Computed values

When a surface O atom (bonded to H and Si; donating an H bond to O; 0.8 Å below the adsorbate-free surface's top heavy atom) beside reacted BuPO3H2 (split into C4H10O3P (on Si) and H (on O)) on dried non-crystalline SiO₂ with strained, surface-exposed Si and free OH at an areal density of 1.4 nm⁻² (coverage 0.69 per nm²) is calculated with r²SCAN ΔSCF on r²SCAN+rVV10 geometries (remark: its lab check passed, but had no case like this; one small patch, and a learned potential made the glass; the surface is metastable, as it has a lower form; other products may be lower), the core-level O 1s binding energy (from the vacuum level of the adsorbate-free surface, calibrated to one measured line) is 537.64 eV, the core-level O 1s binding-energy shift (relative to the substrate's own line) is -0.53 eV, the initial-state part of the O 1s shift (relative to the substrate's own line) is -0.85 eV and the final-state (screening) part of the O 1s shift (relative to the substrate's own line) is 0.32 eV. We ran HSE06-D3(BJ)//r²SCAN+rVV10 on the etch step *Al + *OH + HF(g) + HF(g) → *Al-F + HF(g) + H2O(g) (HF turning OH into H2O, with a second HF as the proton's relay) on AlN(0001) (top-layer Al sites: 75% Al-OH, 25% Al-H₂O) (1.00 nm² cell) (remark: not checked against measurements; other bonds change too; the polar slab has an unscreened field; the surface is metastable, as it has a lower form) and found that its co-adsorption energy of both molecules before reaction (negative if bound) is -1.56 eV, its reaction energy (from the separated reactants to the separated products) is -0.37 eV, its reaction energy (from the separated reactants to the adsorbed products, before desorption) is -1.52 eV and its desorption energy of both gaseous products is 1.15 eV. We ran rev-vdW-DF2 on solid Ba(C13H25N2)2 (C13H25N2 has SMILES CC(=CC(C)=NC(C)(C)C)[N-]C(C)(C)C) (molecular crystal, space group P21/c, 4 formula units per primitive cell) and found that its mean Ba-N bond length is 2.677 Å, its mean Ba-C bond length is 3.181 Å, its shortest intermolecular H-H contact is 2.13 Å, its shortest intermolecular C-H contact is 2.77 Å, its shortest intermolecular C-C contact is 3.61 Å and its shortest intermolecular Ba-C contact is 4.24 Å. When gaseous Sb(NMe2)3 (name: tris(dimethylamido)antimony) is calculated with ωB97M-V without VV10//ωB97X-D3(BJ), the dipole moment is 0.31 D. We ran RPBE//r²SCAN+rVV10 on the removal of one surface atom as GeHBr(g) on HBr-covered Ge(100), 4.7 molecules/nm² adsorbed on the clean p(2×2) buckled-dimer reconstruction (1.28 nm² cell) (remark: not checked against measurements; a rebuilt layer, which a real surface needn't reach; an upper bound) and found that its removal energy (at the easiest site found, with any ligands taken from the surface) is 1.64 eV. We ran r²SCAN+rVV10 on the polar o-phase of HfO₂ (Pca2_1) with Si substituting 6.25% of the cations and 1.56% of the O sites left vacant without charge compensation (stress-free, one quasi-random Hf30Si2O63 cell, single domain, axis 1 the long one and 3 along the polarization as counted from fluorite) and found that its clamped-ion piezoelectric constant e33 is 0.53 C/m², its internal-strain part of the piezoelectric constant e33 is -2.26 C/m² and its clamped-ion elastic constant C33 is 460 GPa. When the reaction Ni(acac)2* → Ni(CH3C(O)CC(CH3)O)(acac)* + H* on Al/Ni-terminated NiAl(110) precovered with 2.4 CH3 per nm² (1.64 nm² cell, acac: acetylacetonate) is calculated with harmonic transition-state theory on r²SCAN+rVV10//rev-vdW-DF2 (remark: the same calculation in rev-vdW-DF2 missed its lab check on clean surfaces' barriers; may be too fast, as any rise to the separated fragments isn't counted), the log10 of the forward rate constant in s⁻¹ (200 °C) is -9.7, the log10 of the forward rate constant in s⁻¹ (300 °C) is -6.0 and the log10 of the forward rate constant in s⁻¹ (400 °C) is -3.4. When the gas-phase dissociation HfEtCl3 → HfEtCl2 + Cl is calculated with r²SCAN-D4//ωB97X-D3(BJ) (remark: not checked against measurements), the bond dissociation energy at 0 K is 5.45 eV. We ran r²SCAN+rVV10//rev-vdW-DF2 on the reaction Ir(C2H4)2(acac)* → Ir(C2H4)(acac)* + C2H4* on Ir(211) precovered with 4.4 Al per nm² (1.82 nm² cell, acac: acetylacetonate) (remark: the same calculation in rev-vdW-DF2 missed its lab check on clean surfaces' barriers; DFT didn't follow the whole path) and found that its energy of the transition state relative to the gas-phase reactant is -3.56 eV. When the gas-phase dissociation Bi(vinyl)3⁻ → Bi(vinyl)2 + C2H3⁻ is calculated with ωB97M-V//ωB97X-D3(BJ) (remark: not checked against measurements; the ion is at best metastable), the dissociation energy at 0 K is 1.41 eV. When the gas-phase dissociative electron attachment e⁻ + MoCl2(NCMe)2 → MoCl(NCMe)2 + Cl⁻ (NCMe: acetonitrile) is calculated with r²SCAN-D4//ωB97X-D3(BJ) (remark: not checked against measurements), the thermochemical threshold energy at 0 K is 0.98 eV. We ran r2SCAN on interstitial F in B-Ta2O5 [C2/c] (remark: the spin is unsure; a lower state may be missing) and found that its unpaired electrons (charge -1) is 0.0.